HSE06 gives a (010)-oriented surface of Nb2Cu3O8 in P-1 (4.8 Å film) (remark: not the ground state; doubtful: it includes the strain energy of another functional's geometry) a γ_surf of 1.2 J/m².
PBEsol gives a (100)-oriented surface of Au3Pd8 in C2/m (8.5 Å film) a γ_surf of 1.9 J/m².